Calculated properties

At the rev-vdW-DF2 level, a single Nb adatom on hydroxylated monoclinic HfO2(-111), with 2.3 terminal OH and 2.3 bridging OH per nm² (no reaction with the surface) (remark: the same calculation in r2SCAN+rVV10 missed its lab check; the program warned about an electronic state) shows a binding energy against the free atom (positive if bound) of 2.99 eV.